Computed values

According to GGA-PBEsol, Cd2CuGeO4 [Cm] has a formation energy of -0.90 eV per atom.

According to SevenNet-0 (machine-learned potential), Co<sub>5</sub>PdNi<sub>4</sub> [P3m1, no. 156] ((0001) in-plane biaxial strain of -2.25%) has a volume per atom of 11.1 Å^3/atom.

At the PBE+D4 level, MgZnO<sub>2</sub> [R-3m, no. 166] shows a calculated E<sub>g</sub> of 2.38 eV. Experiment gives Mg0.5Zn0.5O (alloy) a band gap of 4.5 eV (film, metastable solid solution).

At the PBEsol+U level, HfTiZr<sub>2</sub>O<sub>8</sub> [I-42m, no. 121] ((001) in-plane biaxial strain of +0.75%) shows a calculated smallest valence-to-conduction band gap at the same k-point of 3.693 eV.